First-principles data

Mn17Fe12 (I-43m) by r2SCAN => shear modulus 63 GPa, Young's modulus 155 GPa
NbTeCl$_3$OF$_4$ (Cm, No. 8) by r²SCAN+rVV10 => shear modulus 16 GPa, Young's modulus 39 GPa
PrNi2AlSi2 (Cmmm) by r2SCAN => shear modulus 80.5 GPa, Young's modulus 202 GPa
SrMnO3 (Pm-3m) by r2SCAN => shear modulus 127 GPa, Young's modulus 313 GPa
TbBiV$_2$W$_2$O$_{12}$ (P2$_1$, No. 4) by r²SCAN+U => shear modulus 66 GPa, Young's modulus 173 GPa
LiNbN$_2$ (Pnma, No. 62) by r2SCAN => shear modulus 62.7 GPa, Young's modulus 160 GPa
MgCoGe (P4/nmm) by r2SCAN => shear modulus 57 GPa, Young's modulus 142 GPa
In$_4$Se$_2$S (Pnnm, No. 58) by r²SCAN+rVV10 => shear modulus 18 GPa, Young's modulus 47 GPa
Mg$_2$BeB$_2$C (P$\bar{6}$m2, No. 187) by r2SCAN => shear modulus 121 GPa, Young's modulus 283 GPa
Ba$_6$CoSc$_2$Ta$_3$O$_{18}$ (P$\bar{6}$m2, No. 187) by r²SCAN+rVV10 => shear modulus 86 GPa, Young's modulus 216 GPa
ZnGa$_2$ZrN$_4$ (I$\bar{4}$2m, No. 121) by r2SCAN => shear modulus 67 GPa, Young's modulus 179 GPa
Sc$_2$SeS (P$\bar{6}$m2, No. 187) by r2SCAN => shear modulus 60 GPa, Young's modulus 149 GPa
CrPd$_2$ (Immm, No. 71) by r2SCAN => shear modulus 61 GPa, Young's modulus 163 GPa
LiBO$_2$ (C2/m, No. 12) by r2SCAN => shear modulus 31 GPa, Young's modulus 77 GPa
Cu3AlS4 (I-42m) by r2SCAN => shear modulus 24 GPa, Young's modulus 66 GPa
CoAl3O6 (R3) by r²SCAN+rVV10 => shear modulus 165 GPa, Young's modulus 410 GPa
BaAg$_8$ (Cmmm, No. 65) by r2SCAN => shear modulus 17 GPa, Young's modulus 48 GPa
GaLiP2S6 (R3) by r2SCAN => shear modulus 15 GPa, Young's modulus 37 GPa
CaCo$_5$O$_{10}$ (C2/c, No. 15) by r²SCAN+U => shear modulus 49 GPa, Young's modulus 119 GPa
ScWC$_2$ (I4$_1$/amd, No. 141) by PBEsol => shear modulus 206 GPa, Young's modulus 497 GPa
ZnGaSbTe (Pmc2$_1$, No. 26) by r2SCAN => shear modulus 27 GPa, Young's modulus 69 GPa
Tl$_3$MnO$_3$ (P$\bar{1}$, No. 2) by r²SCAN+U => shear modulus 8 GPa, Young's modulus 22 GPa
YB$_6$ (Pm$\bar{3}$m, No. 221) by r2SCAN => shear modulus 86 GPa, Young's modulus 223 GPa; vs experiment: Young's modulus 383 GPa
Pb$_5$MnTi$_4$O$_{15}$ (P4, No. 75) by r2SCAN => shear modulus 45 GPa, Young's modulus 112 GPa